Computed values

| Crystal | Symmetry | Case | Method | Result |
|---|---|---|---|---|
| HfCu3 | Pmmn | - | DFT (PBEsol) | volume 13.7 Å³/atom |
| Au2GaSb(110) slab | I-42d | 8.0 Å film | rMS-RPBEl | density of states within about 0.2 eV of the Fermi level 0.440 states/eV per atom |
| Fe3Co2PtNi6 | P3m1 | - | EAM (force field) | shear modulus (Hill average) 58.37 GPa; Young's modulus (Hill average) 156.5 GPa; elastic constant C11 276.2 GPa; elastic constant C12 122.3 GPa; elastic constant C13 93.83 GPa; elastic constant C33 296.4 GPa |
| TiAgIn(100) slab | C2/m | 14.3 Å film | DFT (PBEsol) | work function 4.16 eV |